Formula  Space group  System  Method  Remark  Result  experiment
Na2MnTeO6  R3, No. 146  ferromagnetic  vdW-DF-cx  -  largest local magnetic moment (spin contribution) 2.692 μ_B  -
AsOF  Cc  +3% biaxial strain in the (100) plane, other dimensions held  rVV10  -  effective mass of electrons 0.77 mₑ  -
Zr3P4  I-43d, No. 220  -  r2SCAN  -  calculated band gap Eg 0.00 eV  -
rock-salt InP  Fm-3m  -1.5% biaxial strain in the (001) plane  MS2  -  calculated band gap Eg 0.00 eV  InP (phase not stated): band gap 1.35 eV (direct, unstrained)
MgCdZn2O4  P3m1  -  PBEsol  -  mean atomic volume 12.9 Å³/atom  -
SrAgSn  P-6m2, No. 187  -  PBEsol  -  mean density of states in a window of roughly ±0.2 eV centred on EF 0.271 states/eV per atom  -
Y3MnAl3Pb2  P-62m  -  r2SCAN  -  E_f -0.49 eV atom⁻¹  -
LiHfRhSn  F-43m, No. 216  -  MACE-MPA-0 (machine-learned potential)  without LO-TO splitting  ω_max(Γ) 413 cm⁻¹  -